Simulation summary

When AgAlSnTe4 (I-4, no. 82) is calculated with MACE-MPA-0 (machine-learned potential), the G_VRH is 12.71 GPa, the modulus of elasticity (Hill average) is 32.58 GPa, the C11 is 33.86 GPa, the C12 is 17.39 GPa, the C13 is 21.39 GPa and the C33 is 37.66 GPa.

We ran Stillinger-Weber (force field) on Hg6S3Se2Te (P3m1) and found that its G_VRH is 18.97 GPa, its modulus of elasticity (Hill average) is 51.17 GPa, its C11 is 80.85 GPa, its C12 is 44.53 GPa, its C13 is 41.62 GPa and its C33 is 89.81 GPa.

We ran PET-OMAD-S (machine-learned potential) on Cs2GeCl2I2 (I4/mmm, no. 139) and found that its G_VRH is 5.90 GPa, its modulus of elasticity (Hill average) is 15.71 GPa, its C11 is 38.05 GPa, its C12 is 12.86 GPa, its C13 is 4.44 GPa and its C33 is 25.14 GPa.

When Cu5Ge (C2/m, no. 12) is calculated with PET-OMat-S (machine-learned potential), the G_VRH is 34.49 GPa, the modulus of elasticity (Hill average) is 94.38 GPa, the Poisson's ratio ν_H in the Hill approximation is 0.368, the longitudinal sound velocity v_l (polycrystalline) is 4.363 km s⁻¹, the v_t (polycrystal) is 1.994 km s⁻¹ and the Debye temperature Θ_D from the average sound velocity is 288.7 K.

When In6P4SbAs (Cm, no. 8) is calculated with PET-MAD-S 1.6+D3(BJ) (machine-learned potential), the G_VRH is 26.51 GPa, the modulus of elasticity (Hill average) is 69.40 GPa, the frequency of the highest optical mode at Γ in the computed cell is 325.7 cm^-1, the alloy formation enthalpy from the Cm parent compounds In3P2As and In3P2Sb is 2.089 meV/atom, the Poisson's ratio ν_H in the Hill approximation is 0.309 and the empirical-model Hv is 4.003 GPa.

When AuAgF6 (P312, no. 149) is calculated with SevenNet-0 (machine-learned potential), the G_VRH is 7.36 GPa, the modulus of elasticity (Hill average) is 20.30 GPa, the C11 is 32.33 GPa, the C12 is 20.98 GPa, the C13 is 26.59 GPa and the C33 is 53.22 GPa.

We ran PET-MAD-S 1.6 (machine-learned potential) on ordered SnS0.2Se0.8 (C2/m, no. 12) and found that its G_VRH is 25.89 GPa, its modulus of elasticity (Hill average) is 66.43 GPa, its Poisson's ratio ν_H in the Hill approximation is 0.283, its longitudinal sound velocity v_l (polycrystalline) is 3.834 km s⁻¹, its v_t (polycrystal) is 2.109 km s⁻¹ and its Debye temperature Θ_D from the average sound velocity is 233.7 K.

We ran PET-OMAD-S (machine-learned potential) on antiperovskite Ti3InC and found that its G_VRH is 79.05 GPa, its modulus of elasticity (Hill average) is 201.0 GPa, its C11 is 283.4 GPa, its C12 is 78.38 GPa, its C44 is 66.37 GPa and its frequency of the highest optical mode at Γ in the computed cell is 653.2 cm^-1.

We ran SevenNet-0 (machine-learned potential) on Cs3FCl2 (P-3m1, no. 164) and found that its G_VRH is 5.04 GPa, its modulus of elasticity (Hill average) is 13.60 GPa, its C11 is 21.25 GPa, its C12 is 14.52 GPa, its C13 is 11.20 GPa and its C33 is 20.18 GPa.

When ordered Ta1.5Nb0.5VN3 (P-6, no. 174) is calculated with PET-OMAD-S (machine-learned potential), the G_VRH is 164.4 GPa, the modulus of elasticity (Hill average) is 414.5 GPa, the C11 is 475.1 GPa, the C12 is 224.4 GPa, the C13 is 143.9 GPa and the C33 is 621.9 GPa.

We ran PET-OMat-S (machine-learned potential) on Ga2AlPSb2 (Imm2, no. 44) and found that its G_VRH is 33.28 GPa, its modulus of elasticity (Hill average) is 82.82 GPa, its Poisson's ratio ν_H in the Hill approximation is 0.244, its empirical-model Hv is 5.025 GPa, its longitudinal sound velocity v_l (polycrystalline) is 4.629 km s⁻¹ and its v_t (polycrystal) is 2.692 km s⁻¹.

We ran MACE-MPA-0 (machine-learned potential) on Li2GaBSe4 (I-4, no. 82) and found that its G_VRH is 18.81 GPa, its modulus of elasticity (Hill average) is 48.71 GPa, its C11 is 60.70 GPa, its C12 is 21.92 GPa, its C13 is 35.23 GPa and its C33 is 50.19 GPa.

We ran PET-OMat-S (machine-learned potential) on CdSn3Se4 (P4/mmm) and found that its G_VRH is 22.90 GPa, its modulus of elasticity (Hill average) is 59.41 GPa, its C11 is 77.10 GPa, its C12 is 48.78 GPa, its C13 is 19.06 GPa and its C33 is 111.3 GPa.

We ran PET-OMAD-S (machine-learned potential) on Cu3In (Pm-3m, no. 221) and found that its G_VRH is 39.24 GPa, its modulus of elasticity (Hill average) is 105.8 GPa, its C11 is 141.3 GPa, its C12 is 103.8 GPa, its C44 is 63.95 GPa and its Poisson's ratio ν_H in the Hill approximation is 0.348.

We ran MACE-MPA-0 (machine-learned potential) on SrSbO2Cl (Cmcm, no. 63) and found that its G_VRH is 24.79 GPa, its modulus of elasticity (Hill average) is 63.08 GPa, its Poisson's ratio ν_H in the Hill approximation is 0.272, its longitudinal sound velocity v_l (polycrystalline) is 4.105 km s⁻¹, its v_t (polycrystal) is 2.297 km s⁻¹ and its Debye temperature Θ_D from the average sound velocity is 282.5 K.

We ran PET-OMAD-S (machine-learned potential) on MgHgCdS3 (Imm2, no. 44) and found that its G_VRH is 15.97 GPa, its modulus of elasticity (Hill average) is 43.87 GPa, its Poisson's ratio ν_H in the Hill approximation is 0.374, its longitudinal sound velocity v_l (polycrystalline) is 3.990 km s⁻¹, its v_t (polycrystal) is 1.792 km s⁻¹ and its Debye temperature Θ_D from the average sound velocity is 208.2 K.

We ran PBEsol on In3P2As (I-4m2, no. 119) and found that its G_VRH is 30.25 GPa, its modulus of elasticity (Hill average) is 78.26 GPa, its C11 is 110.7 GPa, its C12 is 29.14 GPa and its C13 is 50.06 GPa.

When Al3Co2 (P-3m1) is calculated with PET-OMat-S (machine-learned potential), the G_VRH is 74.89 GPa, the modulus of elasticity (Hill average) is 189.9 GPa, the C11 is 232.5 GPa, the C12 is 94.41 GPa, the C13 is 74.96 GPa and the C33 is 272.3 GPa.

When RbLiSe (P4/nmm, no. 129) is calculated with PET-OMAD-S (machine-learned potential), the G_VRH is 14.48 GPa, the modulus of elasticity (Hill average) is 35.88 GPa, the C11 is 46.50 GPa, the C12 is 10.85 GPa, the C13 is 14.60 GPa and the C33 is 33.88 GPa.

We ran PBEsol on CdCu2GeTeSe3 (Cm, no. 8) and found that its G_VRH is 23.20 GPa, its modulus of elasticity (Hill average) is 61.91 GPa, its Poisson's ratio ν_H in the Hill approximation is 0.334, its longitudinal sound velocity v_l (polycrystalline) is 3.981 km s⁻¹, its v_t (polycrystal) is 1.986 km s⁻¹ and its Debye temperature Θ_D from the average sound velocity is 230.4 K.

We ran PET-OMAD-S (machine-learned potential) on BaLi2AlS4 (I222, no. 23) and found that its G_VRH is 12.59 GPa, its modulus of elasticity (Hill average) is 34.35 GPa, its Poisson's ratio ν_H in the Hill approximation is 0.364, its longitudinal sound velocity v_l (polycrystalline) is 4.482 km s⁻¹, its v_t (polycrystal) is 2.073 km s⁻¹ and its Debye temperature Θ_D from the average sound velocity is 249.2 K.

When Cs2HgIBr3 (Immm) is calculated with PET-MAD-S 1.6 (machine-learned potential), the G_VRH is 4.48 GPa, the modulus of elasticity (Hill average) is 11.98 GPa, the Poisson's ratio ν_H in the Hill approximation is 0.339, the longitudinal sound velocity v_l (polycrystalline) is 2.007 km s⁻¹, the v_t (polycrystal) is 0.991 km s⁻¹ and the Debye temperature Θ_D from the average sound velocity is 94.27 K.

We ran PET-OMAD-S (machine-learned potential) on Nb3Cu (Pm-3n, no. 223) and found that its G_VRH is 44.89 GPa, its modulus of elasticity (Hill average) is 122.7 GPa, its C11 is 263.3 GPa, its C12 is 97.20 GPa, its C44 is 28.97 GPa and its Poisson's ratio ν_H in the Hill approximation is 0.366.

We ran PET-MAD-S 1.6 (machine-learned potential) on CsLi2As (R-3m, no. 166) and found that its G_VRH is 13.71 GPa, its modulus of elasticity (Hill average) is 33.34 GPa, its C11 is 64.47 GPa, its C12 is 7.31 GPa, its C13 is 2.05 GPa and its C33 is 33.97 GPa.